* Rb2Nd2ZrSe6 [C2/m]: r²SCAN+rVV10 nearest-neighbour Zr–Se distance 2.72 angstrom, nearest-neighbour Nd–Se distance 2.94 angstrom, nearest-neighbour Rb–Se distance 3.40 angstrom
* Na2BeF4 [P21/c]: r2SCAN nearest-neighbour Be–F distance 1.53 angstrom, nearest-neighbour Na–F distance 2.25 angstrom
* Na2LiCdF6 [P2_1/c]: r2SCAN nearest-neighbour Li–F distance 1.91 angstrom, nearest-neighbour Cd–F distance 2.09 angstrom, nearest-neighbour Na–F distance 2.28 angstrom
* V5Ge2B [I4/mcm]: r2SCAN B–B nearest-neighbor distance 2.25 angstrom, V–V nearest-neighbor distance 2.25 angstrom, nearest-neighbour V–B distance 2.30 angstrom, nearest-neighbour V–Ge distance 2.49 angstrom
* Hf3Ag2In2 [C2/m]: r2SCAN Ag–Ag nearest-neighbor distance 2.85 angstrom, nearest-neighbour Ag–In distance 2.88 angstrom, nearest-neighbour Hf–Ag distance 2.93 angstrom
* Y2ZnGa [P4/mmm]: r2SCAN nearest-neighbour Y–Ga distance 3.09 angstrom, nearest-neighbour Y–Zn distance 3.09 angstrom
* ScNi4Pt [F-43m]: r2SCAN Ni–Ni nearest-neighbor distance 2.35 angstrom, nearest-neighbour Ni–Pt distance 2.78 angstrom, nearest-neighbour Sc–Ni distance 2.78 angstrom
* YMg2Au4Zn [R-3m]: r2SCAN nearest-neighbour Au–Zn distance 2.68 angstrom, nearest-neighbour Mg–Au distance 2.75 angstrom, nearest-neighbour Y–Au distance 3.04 angstrom
* Sr3CaTc2N6 [P-3m1]: r2SCAN nearest-neighbour Tc–N distance 1.76 angstrom, nearest-neighbour Ca–N distance 2.38 angstrom, nearest-neighbour Sr–N distance 2.61 angstrom
* Sc20Si12C [P2/m]: r2SCAN nearest-neighbour Sc–C distance 2.28 angstrom, nearest-neighbour Sc–Si distance 2.72 angstrom
* BeSeO3·H2O [P2_12_12_1]: r2SCAN nearest-neighbour H–O distance 0.98 angstrom, nearest-neighbour Be–O distance 1.62 angstrom, nearest-neighbour Se–O distance 1.70 angstrom
* TiVGeC [P-3m1]: r2SCAN nearest-neighbour V–C distance 2.04 angstrom, nearest-neighbour Ti–C distance 2.11 angstrom, nearest-neighbour V–Ge distance 2.62 angstrom